Calculated properties

We ran r²SCAN + spin-orbit coupling on TlHCl$_{4}$ in C2/c and found that its spin splitting of the valence band is 0.00 meV, its spin-splitting parameter α of the valence band is 0.00 eV Å, its spin-splitting energy ΔE (CB) is 0.00 meV and its conduction-band spin-splitting constant α is 0.00 eV Å. We ran r²SCAN + spin-orbit coupling on Pb$_{5}$Ga$_{3}$F$_{19}$ in I4cm and found that its spin splitting of the valence band is 0.00 meV and its spin-splitting energy ΔE (CB) is 18 meV. When SrCaPI in R3m is calculated with r²SCAN + spin-orbit coupling, the spin splitting of the valence band is 0.00 meV and the spin-splitting energy ΔE (CB) is 0.00 meV. When NaN$_{2}$HO$_{6}$ in C2/c is calculated with r²SCAN + spin-orbit coupling, the spin splitting of the valence band is 0.00 meV, the spin-splitting parameter α of the valence band is 0.00 eV Å, the spin-splitting energy ΔE (CB) is 0.00 meV and the conduction-band spin-splitting constant α is 0.00 eV Å. We ran r²SCAN + spin-orbit coupling on Rb$_{2}$ZnSbH in P2$_{1}$/m and found that its spin splitting of the valence band is 0.00 meV, its spin-splitting parameter α of the valence band is 0.00 eV Å, its spin-splitting energy ΔE (CB) is 0.00 meV and its conduction-band spin-splitting constant α is 0.00 eV Å. We ran r²SCAN + spin-orbit coupling on K$_{3}$CuS$_{2}$ in R$\bar{3}$c and found that its spin splitting of the valence band is 0.00 meV, its spin-splitting parameter α of the valence band is 0.00 eV Å, its spin-splitting energy ΔE (CB) is 0.00 meV and its conduction-band spin-splitting constant α is 0.00 eV Å. We ran r²SCAN + spin-orbit coupling on C$_{6}$H$_{5}$Cu$_{2}$N$_{5}$ in P2$_{1}$/c and found that its spin splitting of the valence band is 0.00 meV, its spin-splitting parameter α of the valence band is 0.00 eV Å, its spin-splitting energy ΔE (CB) is 0.00 meV and its conduction-band spin-splitting constant α is 0.00 eV Å. When Rb$_{2}$SnI$_{2}$Br$_{4}$ in I4/m is calculated with r²SCAN + spin-orbit coupling, the spin splitting of the valence band is 0.00 meV, the spin-splitting parameter α of the valence band is 0.00 eV Å, the spin-splitting energy ΔE (CB) is 0.00 meV and the conduction-band spin-splitting constant α is 0.00 eV Å. When LiAg2CuBr4 in Pmn21 is calculated with r²SCAN + spin-orbit coupling, the spin splitting of the valence band is 0.00 meV and the spin-splitting energy ΔE (CB) is 0.00 meV. We ran r²SCAN + spin-orbit coupling on CuScSnTe$_{3}$ in Cmcm and found that its spin splitting of the valence band is 0.00 meV, its spin-splitting parameter α of the valence band is 0.00 eV Å, its spin-splitting energy ΔE (CB) is 0.00 meV and its conduction-band spin-splitting constant α is 0.00 eV Å. When SrCaMgBi$_{2}$ in Cmc2$_{1}$ is calculated with r²SCAN + spin-orbit coupling, the spin splitting of the valence band is 20 meV, the spin-splitting parameter α of the valence band is 0.63 eV Å, the spin-splitting energy ΔE (CB) is 0.00 meV and the conduction-band spin-splitting constant α is 0.26 eV Å. When C$_{9}$H$_{16}$O$_{5}$Si$_{2}$ in C2/c is calculated with r²SCAN + spin-orbit coupling, the spin splitting of the valence band is 0.00 meV, the spin-splitting parameter α of the valence band is 0.00 eV Å, the spin-splitting energy ΔE (CB) is 0.00 meV and the conduction-band spin-splitting constant α is 0.00 eV Å. We ran r²SCAN + spin-orbit coupling on C13H12Br2N2OZn in P-1 and found that its spin splitting of the valence band is 0.00 meV, its spin-splitting parameter α of the valence band is 0.00 eV Å, its spin-splitting energy ΔE (CB) is 0.00 meV and its conduction-band spin-splitting constant α is 0.00 eV Å. We ran r²SCAN + spin-orbit coupling on Cs$_{2}$NaBAs$_{2}$ in C2/m and found that its spin splitting of the valence band is 0.00 meV, its spin-splitting parameter α of the valence band is 0.00 eV Å, its spin-splitting energy ΔE (CB) is 0.00 meV and its conduction-band spin-splitting constant α is 0.00 eV Å. We ran r²SCAN + spin-orbit coupling on Ba$_{2}$TeO$_{5}$ in C2/c and found that its spin splitting of the valence band is 0.00 meV, its spin-splitting parameter α of the valence band is 0.00 eV Å, its spin-splitting energy ΔE (CB) is 0.00 meV and its conduction-band spin-splitting constant α is 0.00 eV Å. We ran r²SCAN + spin-orbit coupling on LiAlSnO$_{4}$ in Imma and found that its spin splitting of the valence band is 0.00 meV, its spin-splitting parameter α of the valence band is 0.00 eV Å, its spin-splitting energy ΔE (CB) is 0.00 meV and its conduction-band spin-splitting constant α is 0.00 eV Å. We ran r²SCAN + spin-orbit coupling on KTlIn$_{2}$Cl$_{4}$ in P2/m and found that its spin splitting of the valence band is 0.00 meV, its spin-splitting parameter α of the valence band is 0.00 eV Å, its spin-splitting energy ΔE (CB) is 0.00 meV and its conduction-band spin-splitting constant α is 0.00 eV Å. When C14H12BrNO in P21 is calculated with r²SCAN + spin-orbit coupling, the spin splitting of the valence band is 0.00 meV and the spin-splitting energy ΔE (CB) is 0.00 meV. When C$_{19}$H$_{11}$BrN$_{2}$O$_{3}$ in P$\bar{1}$ is calculated with r²SCAN + spin-orbit coupling, the spin splitting of the valence band is 0.00 meV, the spin-splitting parameter α of the valence band is 0.00 eV Å, the spin-splitting energy ΔE (CB) is 0.00 meV and the conduction-band spin-splitting constant α is 0.00 eV Å. We ran r²SCAN + spin-orbit coupling on HgI$_{2}$Cl in P1 and found that its spin splitting of the valence band is 83 meV, its spin-splitting parameter α of the valence band is 0.41 eV Å and its spin-splitting energy ΔE (CB) is 60 meV. When Sn$_{2}$Cl$_{3}$F in C2/m is calculated with r²SCAN + spin-orbit coupling, the spin splitting of the valence band is 0.00 meV, the spin-splitting parameter α of the valence band is 0.00 eV Å, the spin-splitting energy ΔE (CB) is 0.00 meV and the conduction-band spin-splitting constant α is 0.00 eV Å. When LiSr$_{2}$Nb$_{3}$O$_{10}$ in C2 is calculated with r²SCAN + spin-orbit coupling, the spin splitting of the valence band is 2 meV, the spin-splitting energy ΔE (CB) is 0.00 meV and the conduction-band spin-splitting constant α is 0.08 eV Å. We ran r²SCAN + spin-orbit coupling on Ba$_{2}$PbTe$_{3}$ in Immm and found that its spin splitting of the valence band is 0.00 meV, its spin-splitting parameter α of the valence band is 0.00 eV Å, its spin-splitting energy ΔE (CB) is 0.00 meV and its conduction-band spin-splitting constant α is 0.00 eV Å. When KBiHgF6 in P-31c is calculated with r²SCAN + spin-orbit coupling, the spin splitting of the valence band is 0.00 meV, the spin-splitting parameter α of the valence band is 0.00 eV Å, the spin-splitting energy ΔE (CB) is 0.00 meV and the conduction-band spin-splitting constant α is 0.00 eV Å. We ran r²SCAN + spin-orbit coupling on skutterudite Co$_{2}$Ge$_{3}$S$_{3}$ in R$\bar{3}$ and found that its spin splitting of the valence band is 0.00 meV, its spin-splitting parameter α of the valence band is 0.00 eV Å, its spin-splitting energy ΔE (CB) is 0.00 meV and its conduction-band spin-splitting constant α is 0.00 eV Å. When BaGaF5 in P21 is calculated with r²SCAN + spin-orbit coupling, the spin splitting of the valence band is 0.00 meV and the spin-splitting energy ΔE (CB) is 0.00 meV. We ran r²SCAN + spin-orbit coupling on RbK2Pb2F7 in C2/m and found that its spin splitting of the valence band is 0.00 meV, its spin-splitting parameter α of the valence band is 0.00 eV Å, its spin-splitting energy ΔE (CB) is 0.00 meV and its conduction-band spin-splitting constant α is 0.00 eV Å. When C$_{18}$H$_{18}$N$_{2}$O$_{6}$ in P$\bar{1}$ is calculated with r²SCAN + spin-orbit coupling, the spin splitting of the valence band is 0.00 meV, the spin-splitting parameter α of the valence band is 0.00 eV Å, the spin-splitting energy ΔE (CB) is 0.00 meV and the conduction-band spin-splitting constant α is 0.00 eV Å. We ran r²SCAN + spin-orbit coupling on C$_{13}$H$_{15}$ClN$_{2}$O in P2$_{1}$ and found that its spin splitting of the valence band is 0.00 meV and its spin-splitting energy ΔE (CB) is 0.00 meV. When C$_{11}$H$_{9}$FN$_{2}$O$_{5}$ in P$\bar{1}$ is calculated with r²SCAN + spin-orbit coupling, the spin splitting of the valence band is 0.00 meV, the spin-splitting parameter α of the valence band is 0.00 eV Å, the spin-splitting energy ΔE (CB) is 0.00 meV and the conduction-band spin-splitting constant α is 0.00 eV Å. We ran r²SCAN + spin-orbit coupling on SrZrN$_{2}$ in P4/nmm and found that its spin splitting of the valence band is 0.00 meV, its spin-splitting parameter α of the valence band is 0.00 eV Å, its spin-splitting energy ΔE (CB) is 0.00 meV and its conduction-band spin-splitting constant α is 0.00 eV Å. We ran r²SCAN + spin-orbit coupling on BaY$_{2}$Mo$_{4}$O$_{16}$ in C2/c and found that its spin splitting of the valence band is 0.00 meV, its spin-splitting parameter α of the valence band is 0.00 eV Å, its spin-splitting energy ΔE (CB) is 0.00 meV and its conduction-band spin-splitting constant α is 0.00 eV Å.